Calculated properties

- Ba3SrBi6Se13 (space group P2_1/m): r²SCAN+rVV10 convex hull distance ΔE_hull 0.0 meV per atom, atomisation energy per atom 3.73 eV per atom, density 6.64 g/cm3, formation energy per atom including spin-orbit coupling -1.095 eV per atom
- KGaUCl6 (space group P-31c): r²SCAN+U U magnetic moment 1.89 μB